Relaxed structures from a DFT study of P on S's site at the perfect screw dislocation in ZnS (F-43m)

They can include metastable forms and reference structures, such as a clean host or a free molecule. Learned potentials proposed many of the starting structures, and made any amorphous part.

The defect in the dipole's cell (PS287Zn288, net moment 1 μB), relaxed in r2SCAN:
576
Lattice="20.1315 -18.6379 1.9058 19.5898 18.6379 -1.9058 0 0 15.2456" pbc="T T T"
Zn 13.947 9.659 -0.683
Zn 27.186 9.745 -0.746
Zn 24.98 6.636 -0.641
S 24.981 8.969 -0.599
S 13.946 11.987 -0.636
S 22.782 5.847 -0.529
Zn 18.363 6.574 -0.522
S 18.364 8.907 -0.535
Zn 20.559 9.703 -0.507
S 20.55 12.035 -0.396
Zn 16.136 12.774 -0.44
Zn 22.743 12.833 -0.432
S 16.096 15.099 -0.198
S 22.697 15.163 -0.208
Zn 18.277 15.904 -0.14
S 1.877 -0.384 0.157
Zn 4.057 0.425 0.211
Zn 37.166 0.352 0.233
Zn 25.15 -2.672 0.278
S 34.976 -0.448 0.313
Zn 11.923 -2.74 0.398
S 8.471 -0.348 0.406
S 4.027 2.749 0.438
S 29.663 -3.44 0.552
Zn 32.7 3.447 0.622
Zn 6.218 3.536 0.615
S 6.222 5.864 0.665
Zn 29.653 -5.772 0.784
Zn 30.482 0.364 0.76
S 32.705 5.785 0.778
S 30.497 2.689 0.863
Zn 8.431 6.61 0.887
Zn 28.289 6.624 1.031
Zn 10.632 9.715 0.952
Zn 9.795 -5.759 1.125
S 10.657 2.682 1.067
S 12.853 5.783 1.125
S 28.287 8.96 1.137
Zn 10.637 0.355 1.158
S 15.057 8.885 1.236
S 7.592 -6.555 1.306
Zn 12.868 3.446 1.272
Zn 26.073 3.539 1.313
S 26.082 5.869 1.255
Zn 15.057 6.553 1.285
Zn 23.869 9.736 1.324
S 9.809 -3.427 1.359
S 17.29 2.682 1.45
S 19.475 5.813 1.391
Zn 21.671 6.609 1.38
S 21.671 8.942 1.392
Zn 17.253 9.672 1.368
Zn 31.779 -2.745 1.5
S 28.324 -0.353 1.517
S 23.886 2.748 1.48
Zn 19.483 3.481 1.499
S 17.246 12.003 1.462
S 23.862 12.069 1.452
Zn 19.436 12.802 1.522
Zn 5.292 -2.664 1.632
S 15.132 -0.456 1.571
S 21.738 -0.386 1.748
Zn 17.318 0.352 1.661
Zn 23.918 0.423 1.702
S 19.391 15.129 1.744
Zn 21.575 15.936 1.726
S 19.662 -3.512 2.062
Zn 15.258 -2.761 2.074
Zn 21.846 -2.706 2.085
S 5.167 -0.358 2.099
S 38.296 -0.414 2.107
Zn 0.761 0.39 2.083
S 26.281 -3.454 2.231
S 17.529 -15.954 2.34
Zn 19.73 -15.158 2.305
S 17.516 -6.637 2.345
Zn 19.706 -5.839 2.288
S 13.086 -3.554 2.309
Zn 28.45 -2.623 2.305
Zn 33.839 0.311 2.277
Zn 7.338 0.45 2.314
S 19.736 -12.827 2.421
Zn 21.933 -12.031 2.436
S 21.937 -9.698 2.423
Zn 17.521 -8.967 2.443
S 24.13 -6.573 2.361
Zn 15.318 -12.083 2.524
Zn 24.135 -8.906 2.492
Zn 26.332 -5.791 2.476
S 31.666 -0.523 2.497
S 33.824 2.654 2.487
S 7.334 2.768 2.532
S 15.324 -9.752 2.574
Zn 13.106 -5.869 2.55
S 28.56 -9.693 2.684
S 30.763 -6.588 2.734
Zn 31.602 6.583 2.712
Zn 29.388 3.49 2.8
S 9.541 5.816 2.822
Zn 10.902 -8.914 2.861
Zn 9.538 3.481 2.927
S 29.396 5.824 2.907
S 11.74 8.914 2.888
S 10.903 -6.579 2.985
Zn 11.746 6.579 3.002
Zn 13.947 9.657 3.128
Zn 27.183 9.749 3.068
Zn 32.966 -5.874 3.164
Zn 6.473 -5.784 3.244
S 11.809 -0.517 3.216
S 13.974 2.653 3.211
S 27.19 2.769 3.207
S 16.167 5.78 3.207
Zn 24.975 6.64 3.172
S 24.979 8.972 3.216
S 13.948 11.984 3.175
Zn 16.173 3.446 3.335
S 22.779 5.849 3.286
Zn 18.364 6.574 3.29
S 18.364 8.907 3.276
Zn 20.559 9.703 3.304
S 32.945 -3.559 3.4
Zn 8.592 -2.618 3.419
Zn 13.986 0.312 3.428
Zn 27.197 0.45 3.417
S 20.593 2.717 3.422
Zn 22.781 3.518 3.381
S 20.549 12.036 3.416
Zn 16.137 12.771 3.372
Zn 22.742 12.833 3.38
S 6.422 -3.447 3.489
Zn 35.116 -2.763 3.635
S 18.442 -0.418 3.599
S 25.027 -0.361 3.625
Zn 20.626 0.389 3.632
S 16.1 15.095 3.615
S 22.695 15.163 3.603
Zn 18.279 15.903 3.672
Zn 18.55 -2.736 3.946
S 16.371 -3.543 3.999
S 22.967 -3.478 4.019
S 1.877 -0.382 3.967
Zn 4.057 0.427 4.021
Zn 37.176 0.352 4.047
Zn 25.153 -2.668 4.088
S 34.991 -0.457 4.13
S 20.852 -15.92 4.197
S 20.819 -6.604 4.207
Zn 16.408 -5.866 4.247
Zn 23.013 -5.807 4.245
Zn 11.923 -2.74 4.209
S 8.47 -0.348 4.218
S 4.027 2.751 4.247
Zn 16.43 -15.19 4.279
Zn 23.044 -15.121 4.25
S 23.045 -12.791 4.344
Zn 18.627 -12.064 4.335
S 18.631 -9.731 4.346
Zn 20.827 -8.935 4.321
S 16.43 -12.856 4.412
S 25.249 -9.671 4.414
S 14.217 -6.65 4.444
S 27.452 -6.562 4.413
S 29.668 -3.433 4.359
Zn 32.726 3.448 4.429
Zn 6.218 3.537 4.425
Zn 25.244 -12.003 4.462
Zn 14.216 -8.977 4.493
S 6.223 5.865 4.476
Zn 27.455 -8.899 4.562
Zn 29.655 -5.766 4.593
Zn 30.495 0.351 4.556
S 30.518 2.68 4.649
S 32.711 5.785 4.588
S 12.009 -9.719 4.735
Zn 8.432 6.611 4.698
Zn 28.292 6.62 4.837
Zn 10.632 9.716 4.762
Zn 9.795 -5.759 4.936
S 10.657 2.682 4.878
S 12.852 5.782 4.936
S 28.289 8.955 4.945
Zn 10.636 0.355 4.97
S 15.057 8.884 5.047
S 7.591 -6.552 5.12
Zn 12.867 3.446 5.083
Zn 26.081 3.541 5.121
S 26.086 5.869 5.065
Zn 15.056 6.552 5.096
Zn 23.867 9.737 5.138
S 9.809 -3.427 5.171
S 19.476 5.813 5.204
Zn 21.671 6.61 5.195
S 21.67 8.943 5.205
Zn 17.253 9.671 5.179
Zn 31.784 -2.744 5.312
S 28.333 -0.353 5.321
S 17.292 2.683 5.264
S 23.894 2.749 5.291
Zn 19.486 3.481 5.317
S 17.246 12.001 5.275
S 23.861 12.07 5.265
Zn 19.435 12.801 5.334
Zn 5.29 -2.663 5.443
S 15.133 -0.456 5.383
Zn 17.319 0.353 5.474
Zn 23.923 0.423 5.513
Zn 21.574 15.936 5.539
S 21.742 -0.385 5.559
S 19.391 15.129 5.558
S 19.664 -3.51 5.873
Zn 15.258 -2.761 5.886
Zn 21.849 -2.704 5.895
S 5.166 -0.357 5.91
S 38.303 -0.417 5.921
Zn 0.765 0.391 5.896
S 26.284 -3.451 6.041
Zn 19.747 -15.155 6.12
Zn 19.707 -5.837 6.099
S 13.086 -3.554 6.121
Zn 28.457 -2.628 6.118
Zn 33.848 0.307 6.088
Zn 7.337 0.45 6.125
S 17.555 -15.955 6.159
S 19.741 -12.824 6.232
Zn 21.936 -12.027 6.248
S 21.939 -9.695 6.234
S 17.517 -6.636 6.157
S 24.132 -6.571 6.172
Zn 15.325 -12.082 6.335
Zn 17.523 -8.966 6.254
Zn 24.137 -8.904 6.303
Zn 26.334 -5.788 6.287
S 31.674 -0.523 6.301
S 33.84 2.651 6.294
S 7.333 2.768 6.343
S 15.326 -9.751 6.385
Zn 13.107 -5.87 6.361
S 28.56 -9.692 6.495
S 30.764 -6.588 6.543
Zn 31.61 6.586 6.522
Zn 29.4 3.486 6.584
S 9.54 5.815 6.633
Zn 10.903 -8.915 6.671
Zn 9.537 3.481 6.738
S 29.404 5.82 6.711
S 11.74 8.913 6.698
S 10.903 -6.58 6.795
Zn 11.746 6.578 6.814
Zn 13.947 9.656 6.939
Zn 27.184 9.748 6.876
Zn 32.967 -5.878 6.975
S 11.808 -0.517 7.027
S 13.973 2.653 7.022
S 27.206 2.767 7.012
S 16.165 5.78 7.019
Zn 24.981 6.637 6.985
S 24.981 8.97 7.027
S 13.947 11.982 6.987
Zn 6.471 -5.782 7.056
Zn 16.171 3.446 7.146
S 22.785 5.848 7.099
Zn 18.361 6.575 7.101
S 18.362 8.907 7.088
Zn 20.557 9.705 7.116
S 32.95 -3.564 7.208
Zn 8.591 -2.617 7.23
Zn 13.986 0.312 7.239
Zn 27.206 0.444 7.225
S 20.608 2.72 7.237
Zn 22.801 3.518 7.2
S 20.549 12.036 7.228
Zn 16.136 12.771 7.185
Zn 22.742 12.834 7.192
S 6.421 -3.445 7.301
Zn 35.119 -2.763 7.446
S 18.447 -0.415 7.41
S 25.034 -0.36 7.434
Zn 20.632 0.391 7.444
S 16.097 15.095 7.431
S 22.696 15.163 7.415
Zn 18.276 15.903 7.486
S 16.373 -3.541 7.81
S 22.97 -3.476 7.831
Zn 18.553 -2.734 7.757
S 1.877 -0.383 7.781
Zn 4.057 0.426 7.834
Zn 25.157 -2.668 7.899
S 34.996 -0.458 7.942
Zn 37.179 0.352 7.858
S 20.862 -15.92 8.013
S 20.821 -6.602 8.018
Zn 11.923 -2.74 8.02
S 8.47 -0.347 8.028
Zn 16.445 -15.19 8.089
Zn 23.052 -15.119 8.064
Zn 18.631 -12.062 8.145
Zn 20.829 -8.933 8.132
Zn 16.409 -5.864 8.058
Zn 23.015 -5.805 8.056
S 4.027 2.75 8.062
S 16.435 -12.855 8.223
S 23.048 -12.789 8.156
S 18.633 -9.729 8.157
S 25.25 -9.67 8.226
S 27.452 -6.562 8.224
S 29.67 -3.436 8.166
Zn 6.218 3.536 8.238
Zn 32.751 3.45 8.231
Zn 25.246 -12.002 8.273
Zn 14.219 -8.975 8.304
S 14.219 -6.648 8.255
S 6.223 5.864 8.288
Zn 27.455 -8.898 8.373
Zn 29.655 -5.766 8.402
Zn 30.508 0.339 8.376
S 30.542 2.674 8.427
S 32.715 5.788 8.399
S 12.011 -9.717 8.545
Zn 8.431 6.609 8.509
Zn 28.298 6.627 8.64
Zn 10.632 9.714 8.573
Zn 9.795 -5.758 8.746
S 10.656 2.682 8.689
S 12.851 5.783 8.747
Zn 10.636 0.355 8.781
S 28.293 8.958 8.754
S 7.592 -6.553 8.93
Zn 12.866 3.446 8.895
Zn 26.121 3.539 8.941
S 26.098 5.866 8.878
Zn 15.056 6.553 8.908
S 15.056 8.884 8.859
Zn 23.867 9.737 8.948
S 9.809 -3.426 8.981
S 19.475 5.814 9.014
Zn 21.67 6.612 9.005
S 21.67 8.944 9.015
Zn 17.252 9.671 8.991
Zn 31.797 -2.74 9.114
S 28.338 -0.351 9.133
S 17.292 2.684 9.073
S 23.927 2.752 9.111
Zn 19.485 3.483 9.125
S 17.245 12.001 9.087
S 23.861 12.07 9.075
Zn 19.435 12.801 9.146
S 15.133 -0.454 9.194
Zn 5.291 -2.663 9.255
Zn 17.32 0.354 9.285
Zn 23.932 0.423 9.325
S 21.75 -0.38 9.371
S 19.391 15.128 9.369
Zn 21.574 15.935 9.35
S 19.667 -3.507 9.684
Zn 15.259 -2.76 9.697
Zn 21.852 -2.701 9.707
S 5.166 -0.357 9.723
S 38.298 -0.417 9.738
Zn 0.761 0.39 9.71
Zn 19.752 -15.155 9.933
Zn 19.709 -5.835 9.91
S 13.087 -3.552 9.932
S 26.287 -3.45 9.853
Zn 28.461 -2.628 9.924
Zn 33.838 0.304 9.896
Zn 7.337 0.45 9.937
S 17.562 -15.955 9.973
S 19.744 -12.823 10.044
S 21.941 -9.694 10.045
S 17.519 -6.633 9.968
S 24.133 -6.57 9.984
Zn 15.329 -12.079 10.146
Zn 21.939 -12.027 10.059
Zn 17.525 -8.963 10.065
Zn 24.138 -8.903 10.115
Zn 26.335 -5.788 10.098
S 31.682 -0.555 10.103
S 33.843 2.653 10.103
S 15.328 -9.747 10.196
Zn 13.108 -5.867 10.172
S 7.333 2.768 10.156
S 28.56 -9.694 10.306
Zn 29.469 3.521 10.341
Zn 31.621 6.604 10.333
S 30.763 -6.591 10.354
S 9.54 5.815 10.445
Zn 10.906 -8.909 10.48
Zn 9.538 3.481 10.55
S 29.414 5.839 10.521
S 11.739 8.914 10.511
S 10.904 -6.575 10.606
Zn 11.745 6.579 10.626
Zn 27.186 9.745 10.69
Zn 32.966 -5.881 10.788
S 11.808 -0.517 10.838
S 13.973 2.654 10.833
S 27.27 2.769 10.846
S 16.165 5.78 10.83
Zn 24.981 6.638 10.796
S 24.982 8.97 10.836
Zn 13.947 9.655 10.752
S 13.947 11.982 10.801
Zn 6.472 -5.784 10.868
S 22.784 5.849 10.906
Zn 18.361 6.575 10.912
S 18.363 8.907 10.9
Zn 20.557 9.704 10.927
S 32.945 -3.571 11.026
Zn 8.592 -2.618 11.042
Zn 27.222 0.438 11.047
S 20.604 2.72 11.042
Zn 16.171 3.446 10.956
Zn 22.795 3.519 11.004
S 20.549 12.036 11.039
Zn 16.135 12.771 10.996
Zn 22.742 12.833 11.003
S 6.422 -3.446 11.112
Zn 13.986 0.312 11.05
S 18.447 -0.414 11.221
S 25.042 -0.354 11.247
S 16.097 15.095 11.241
S 22.697 15.163 11.226
Zn 35.11 -2.765 11.261
Zn 20.632 0.391 11.253
Zn 18.276 15.902 11.296
S 16.374 -3.538 11.621
S 22.972 -3.474 11.642
Zn 18.554 -2.733 11.568
S 1.877 -0.384 11.593
Zn 4.057 0.426 11.646
Zn 25.16 -2.666 11.712
Zn 37.166 0.35 11.672
S 20.857 -15.92 11.83
S 20.821 -6.601 11.829
Zn 11.923 -2.74 11.832
S 34.981 -0.458 11.759
S 8.47 -0.347 11.84
Zn 16.445 -15.188 11.898
Zn 23.048 -15.121 11.877
Zn 20.829 -8.933 11.943
Zn 16.411 -5.862 11.869
Zn 23.015 -5.804 11.867
S 4.027 2.749 11.874
S 16.437 -12.853 12.034
S 23.046 -12.791 11.968
Zn 18.633 -12.061 11.956
S 18.634 -9.728 11.968
S 25.248 -9.673 12.037
S 27.45 -6.566 12.036
S 29.661 -3.444 11.983
Zn 32.664 3.484 11.984
Zn 25.244 -12.004 12.085
Zn 14.223 -8.968 12.115
S 14.22 -6.642 12.066
Zn 6.218 3.536 12.05
S 6.222 5.864 12.1
Zn 27.454 -8.902 12.184
Zn 29.654 -5.774 12.214
Zn 30.448 0.374 12.21
S 32.72 5.815 12.211
P 30.483 2.659 12.303
Zn 8.431 6.61 12.321
S 12.013 -9.703 12.356
Zn 10.632 9.715 12.386
S 10.656 2.682 12.501
Zn 28.301 6.612 12.478
Zn 9.795 -5.759 12.559
Zn 10.637 0.355 12.593
S 12.852 5.783 12.559
S 28.291 8.951 12.566
S 7.593 -6.555 12.741
Zn 12.867 3.446 12.706
S 26.091 5.864 12.684
Zn 15.056 6.552 12.719
S 15.057 8.884 12.672
S 9.809 -3.427 12.793
Zn 26.106 3.535 12.756
S 19.475 5.814 12.824
Zn 21.67 6.611 12.814
S 21.671 8.943 12.826
Zn 17.253 9.671 12.803
Zn 23.868 9.736 12.759
Zn 31.772 -2.752 12.927
S 17.291 2.683 12.884
S 23.909 2.75 12.908
Zn 19.484 3.482 12.933
S 17.246 12.002 12.898
S 23.862 12.069 12.886
S 15.133 -0.455 13.005
S 28.301 -0.399 12.967
Zn 19.436 12.801 12.957
Zn 5.291 -2.664 13.066
Zn 17.319 0.353 13.095
Zn 23.927 0.424 13.136
S 21.746 -0.383 13.181
S 19.392 15.128 13.18
Zn 21.575 15.935 13.161
S 19.666 -3.508 13.496
Zn 15.259 -2.76 13.509
Zn 21.851 -2.703 13.518
S 5.167 -0.358 13.534
S 38.297 -0.418 13.546
Zn 0.76 0.388 13.52
Zn 19.739 -15.158 13.747
Zn 19.71 -5.835 13.722
S 13.086 -3.553 13.744
S 26.271 -3.468 13.667
Zn 28.445 -2.654 13.748
Zn 33.814 0.312 13.704
Zn 7.338 0.45 13.748
S 17.544 -15.956 13.79
S 17.52 -6.631 13.779
S 24.126 -6.577 13.795
Zn 35.987 3.447 13.796
S 19.738 -12.826 13.856
Zn 21.934 -12.031 13.871
S 21.937 -9.699 13.857
Zn 17.528 -8.96 13.877
Zn 24.134 -8.909 13.926
Zn 26.327 -5.801 13.91
S 31.648 -0.538 13.938
S 33.767 2.661 13.895
Zn 15.333 -12.069 13.954
S 15.33 -9.739 14.007
Zn 13.107 -5.868 13.985
S 7.334 2.768 13.967
S 28.56 -9.693 14.118
Zn 31.592 6.583 14.149
S 30.762 -6.588 14.168
Zn 29.403 3.468 14.204
Zn 10.904 -8.912 14.297
S 9.54 5.816 14.257
S 11.74 8.915 14.322
S 10.903 -6.578 14.419
Zn 9.538 3.481 14.361
S 29.391 5.826 14.358
Zn 11.746 6.579 14.437
Zn 32.965 -5.874 14.598
S 11.808 -0.517 14.65
S 13.973 2.653 14.644
S 16.166 5.78 14.641
Zn 6.473 -5.784 14.679
S 27.19 2.767 14.658
S 32.94 -3.557 14.834
Zn 16.171 3.446 14.768
Zn 22.79 3.517 14.809
S 6.422 -3.447 14.923
Zn 8.592 -2.618 14.853
Zn 13.986 0.312 14.862
Zn 27.192 0.448 14.852
S 20.598 2.718 14.852
S 18.444 -0.417 15.032
Zn 35.11 -2.758 15.067
S 25.023 -0.365 15.062
Zn 20.629 0.389 15.064
S 16.372 -3.541 15.433
Zn 18.552 -2.735 15.379
S 22.964 -3.48 15.455
S 20.854 -15.922 15.639
S 20.818 -6.606 15.641
Zn 23.046 -15.122 15.688
Zn 16.409 -5.865 15.681
Zn 23.011 -5.809 15.68
S 16.425 -12.858 15.846
S 23.045 -12.792 15.78
Zn 18.624 -12.067 15.768
S 18.63 -9.734 15.781
S 25.248 -9.673 15.849
Zn 20.826 -8.937 15.756
S 27.45 -6.566 15.848
Zn 25.243 -12.005 15.897
Zn 14.216 -8.975 15.928
S 14.218 -6.647 15.879
Zn 27.454 -8.902 15.997
S 12.009 -9.716 16.171
